Computed values

1. rhombohedral Zr₃S₅Te [No. 146]: PET-OMat-S+D3(BJ) (machine-learned potential) elastic constant C44 13.20 GPa, highest zone-centre vibration of the computed cell 319.5 cm⁻¹, Poisson's ratio (Hill average) 0.203
2. tetragonal Sr₂MgAu [No. 123]: PET-OMat-S (machine-learned potential) elastic constant C44 16.51 GPa, Poisson's ratio (Hill average) 0.311, longitudinal speed of sound in a polycrystal 2.827 km/s, transverse speed of sound in a polycrystal 1.482 km/s, elastic Debye temperature 154.8 K
3. BiBr3 [R-3]: LDA elastic constant C44 10.26 GPa, Poisson's ratio (Hill average) 0.303
4. tetragonal ZrTiPd [No. 107]: EAM (force field) (remark: doubtful: it relaxed to a cell whose proportions differ from the given one's by over 8%) elastic constant C44 67.82 GPa, Poisson's ratio (Hill average) 0.412, longitudinal speed of sound in a polycrystal 4.952 km/s, transverse speed of sound in a polycrystal 1.915 km/s, elastic Debye temperature 242.9 K
5. tetragonal Ba₂AgZn₃Sb₄ [No. 115]: r2SCAN elastic constant C44 31.01 GPa, Poisson's ratio (Hill average) 0.324
6. Rb2LiLuCl6 [Fm-3m]: PBEsol elastic constant C44 13.78 GPa, Poisson's ratio (Hill average) 0.270
7. rhombohedral KCd₂Zn₂As₃ [No. 166]: PBEsol elastic constant C44 13.49 GPa, Poisson's ratio (Hill average) 0.279, longitudinal speed of sound in a polycrystal 3.631 km/s, transverse speed of sound in a polycrystal 2.012 km/s, elastic Debye temperature 232.1 K
8. hexagonal PbSe [No. 194]: MACE-MPA-0 (machine-learned potential) elastic constant C44 22.78 GPa, Poisson's ratio (Hill average) 0.312, longitudinal speed of sound in a polycrystal 2.959 km/s, transverse speed of sound in a polycrystal 1.546 km/s, elastic Debye temperature 164.8 K; vs experiment: PbSe (Fm-3m): Poisson's ratio = 0.29 (300 K, ultrasonic pulse-echo), transverse speed of sound = 1750 m/s (300 K, ultrasonic pulse-echo), Debye temperature = 138 K (200 K, calorimetric); PbSe (NaCl type, Fm-3m): longitudinal speed of sound = 3220 m/s
9. tetragonal Ta₃Mo₄ [No. 139]: PET-MAD-S 1.6 (machine-learned potential) elastic constant C44 77.19 GPa, Poisson's ratio (Hill average) 0.298, longitudinal speed of sound in a polycrystal 4.787 km/s, transverse speed of sound in a polycrystal 2.570 km/s, elastic Debye temperature 334.6 K
10. rock-salt MnS: r2SCAN elastic constant C44 48.01 GPa, largest spin moment on one atom 4.503 μB, Poisson's ratio (Hill average) 0.251, longitudinal speed of sound in a polycrystal 5.798 km/s, transverse speed of sound in a polycrystal 3.343 km/s, elastic Debye temperature 423.3 K; vs experiment: C44 = 52 GPa (NaCl structure), ordered moment = 5 μB (α, for Mn, 4.2 K), Debye temperature = 419 K (NaCl type, from elastic constants)
11. tetragonal Ta₄Nb₅Rh [No. 123]: PET-MAD-S 1.6 (machine-learned potential) elastic constant C44 45.14 GPa, Poisson's ratio (Hill average) 0.375, longitudinal speed of sound in a polycrystal 3.949 km/s, transverse speed of sound in a polycrystal 1.764 km/s, elastic Debye temperature 227.5 K
12. trigonal Y₃Pd₂Zn [No. 164]: PET-MAD-S 1.6 (machine-learned potential) elastic constant C44 29.25 GPa, Poisson's ratio (Hill average) 0.322, longitudinal speed of sound in a polycrystal 4.067 km/s, transverse speed of sound in a polycrystal 2.082 km/s, elastic Debye temperature 249.1 K
13. rhombohedral MgHfAs₂ [No. 160]: PET-OMAD-S (machine-learned potential) elastic constant C44 7.13 GPa, Poisson's ratio (Hill average) 0.397, longitudinal speed of sound in a polycrystal 3.817 km/s, transverse speed of sound in a polycrystal 1.575 km/s, elastic Debye temperature 193.8 K
14. LaYBi2 [R-3m]: PET-OMat-S (machine-learned potential) elastic constant C44 37.03 GPa, Poisson's ratio (Hill average) 0.291, longitudinal speed of sound in a polycrystal 3.203 km/s, transverse speed of sound in a polycrystal 1.740 km/s, elastic Debye temperature 177.8 K
15. cubic FeCoGaSi [No. 216]: r2SCAN elastic constant C44 117.2 GPa, Poisson's ratio (Hill average) 0.304, longitudinal speed of sound in a polycrystal 6.812 km/s, transverse speed of sound in a polycrystal 3.613 km/s, elastic Debye temperature 543.4 K
16. rhombohedral Cs₃Ag₃As₂ [No. 166]: r2SCAN elastic constant C44 9.02 GPa, Poisson's ratio (Hill average) 0.337, longitudinal speed of sound in a polycrystal 2.417 km/s, transverse speed of sound in a polycrystal 1.200 km/s, elastic Debye temperature 124.4 K
17. tetragonal PtAu₄Ag₄ [No. 139]: PET-OMat-S (machine-learned potential) elastic constant C44 33.84 GPa, Poisson's ratio (Hill average) 0.399, longitudinal speed of sound in a polycrystal 3.241 km/s, transverse speed of sound in a polycrystal 1.330 km/s, elastic Debye temperature 172.6 K
18. tetragonal Ta₅Mo₄Co [No. 123]: MACE-MPA-0 (machine-learned potential) elastic constant C44 50.54 GPa, Poisson's ratio (Hill average) 0.358, longitudinal speed of sound in a polycrystal 5.075 km/s, transverse speed of sound in a polycrystal 2.387 km/s, elastic Debye temperature 314.9 K
19. rhombohedral Cu₄Al₃ [No. 148]: PET-OMat-S (machine-learned potential) elastic constant C44 25.27 GPa, Poisson's ratio (Hill average) 0.400
20. K2AgAuTe2 [P-6m2]: MACE-MPA-0 (machine-learned potential) elastic constant C44 7.08 GPa, Poisson's ratio (Hill average) 0.279, longitudinal speed of sound in a polycrystal 2.736 km/s, transverse speed of sound in a polycrystal 1.514 km/s, elastic Debye temperature 155.9 K
21. tetragonal ZrCuGe [No. 139]: PET-OMAD-S (machine-learned potential) elastic constant C44 70.82 GPa, Poisson's ratio (Hill average) 0.256
22. La2Pt2Au [P4/mbm]: PET-OMAD-S (machine-learned potential) elastic constant C44 33.08 GPa, Poisson's ratio (Hill average) 0.374, longitudinal speed of sound in a polycrystal 3.126 km/s, transverse speed of sound in a polycrystal 1.403 km/s, elastic Debye temperature 165.0 K
23. Fe4Co3 [R-3m]: MACE-MPA-0 (machine-learned potential) elastic constant C44 87.69 GPa, Poisson's ratio (Hill average) 0.293, longitudinal speed of sound in a polycrystal 6.480 km/s, transverse speed of sound in a polycrystal 3.508 km/s, elastic Debye temperature 513.8 K
24. cubic Ag₃VTe₄ [No. 215]: PBEsol elastic constant C44 6.69 GPa, Poisson's ratio (Hill average) 0.324
25. tetragonal Sc₅SiSe₄ [No. 87]: PET-OMAD-S (machine-learned potential) elastic constant C44 29.71 GPa, Poisson's ratio (Hill average) 0.262, longitudinal speed of sound in a polycrystal 5.496 km/s, transverse speed of sound in a polycrystal 3.121 km/s, elastic Debye temperature 382.4 K
26. Ti2CoAl3 [P63/mmc]: HSE06 (remark: doubtful) elastic constant C44 94.10 GPa, Poisson's ratio (Hill average) 0.190
27. rhombohedral Na₂PbGeCl₆ [No. 146]: PET-OMAD-S (machine-learned potential) elastic constant C44 8.46 GPa, highest zone-centre vibration of the computed cell 240.0 cm⁻¹, Poisson's ratio (Hill average) 0.330, longitudinal speed of sound in a polycrystal 2.764 km/s, transverse speed of sound in a polycrystal 1.393 km/s, elastic Debye temperature 155.1 K
28. SbGaO2S [P4mm]: PBEsol elastic constant C44 1.77 GPa, Poisson's ratio (Hill average) 0.402
29. tetragonal Sc₂NiAl₄Ge₂ [No. 139]: PET-OMat-S (machine-learned potential) elastic constant C44 44.84 GPa, Poisson's ratio (Hill average) 0.259, longitudinal speed of sound in a polycrystal 6.094 km/s, transverse speed of sound in a polycrystal 3.478 km/s, elastic Debye temperature 445.8 K
30. tetragonal scheelite BiVO₄: r2SCAN elastic constant C44 44.66 GPa, Poisson's ratio (Hill average) 0.349, longitudinal speed of sound in a polycrystal 5.371 km/s, transverse speed of sound in a polycrystal 2.587 km/s, elastic Debye temperature 371.0 K
31. trigonal ordered Fr₂KI₀.₅Cl₂.₅ [No. 164]: PBEsol elastic constant C44 10.83 GPa, energy of mixing from Fr2KI3 and Fr2KCl3 in the P-3m1 structure 3.454 meV/atom, Poisson's ratio (Hill average) 0.304, longitudinal speed of sound in a polycrystal 2.310 km/s, transverse speed of sound in a polycrystal 1.226 km/s, elastic Debye temperature 118.2 K
32. rhombohedral Co₂PtNi₃ [No. 166]: EAM (force field) elastic constant C44 63.09 GPa, Poisson's ratio (Hill average) 0.346, longitudinal speed of sound in a polycrystal 4.942 km/s, transverse speed of sound in a polycrystal 2.401 km/s, elastic Debye temperature 357.7 K